Simulation summary

[optB88-vdW//rev-vdW-DF2] SiH3SiH2 adsorbed on Si-terminated NbSi2(10-12) precovered with 5.2 I per nm², 1.53 nm² cell (remark: the same calculation in rev-vdW-DF2 missed its lab check on clean surfaces; the layer rearranges into a higher form than its reference, and a lower one may exist): formation energy ΔE_f with respect to gaseous SiH4 and H2 = -0.77 eV
[RPBE//rev-vdW-DF2] dmap adsorbed on Al/Ni-terminated NiAl(110) precovered with 5.3 Al(CH3) per nm², 0.94 nm² cell, dmap: 1-dimethylamino-2-propoxide (remark: the same calculation in rev-vdW-DF2 missed its lab check on clean surfaces; an adsorbed state may be short-lived): formation energy ΔE_f with respect to gaseous CH4, H2O, NH3 and H2 = 6.92 eV, ΔΔE_ads vs. clean surface (positive = weaker binding) = 1.37 eV
[RPBE//rev-vdW-DF2] IrF on IrSi(011) (axes b < a < c), Si termination, precovered with 10.2 F per nm², 1.57 nm² cell (remark: the same calculation in rev-vdW-DF2 missed its lab check on clean surfaces; the surface itself rearranges; the layer rearranges into a lower form than its reference; the search may have missed a lower arrangement of the layer; may include a further rebuilding of the surface): formation energy, ΔE_form, using solid Ir, HF gas and H2 gas as references = 2.59 eV, ΔΔE_ads vs. clean surface (positive = weaker binding) = 1.95 eV
[rev-vdW-DF2] CH2OH on the (0001) surface of ruthenium precovered with 5.9 C2H5 species per nm², 1.02 nm² cell (remark: this method missed its lab check on clean surfaces): formation energy (gas-phase references: CH4, H2O, H2) = 1.65 eV, ΔΔE_ads vs. clean surface (positive = weaker binding) = 0.87 eV